According to r2SCAN ΔSCF on r2SCAN+rVV10 geometries, a C atom (in a molecule with no bond to the surface; bonded to N and 2 C; C-N 1.37 Å, C-C 1.40 to 1.41 Å) of intact adsorbed benzotriazole on hydroxylated α-cristobalite SiO₂(101) (single silanols, 4.9 OH/nm²) (coverage = 0.61/nm2) (remark: its lab check passed, but had no case like this) has a binding energy E_b of the carbon 1s level with respect to the vacuum level of the surface without adsorbates (calibrated to one measured line) of 291.35 eV.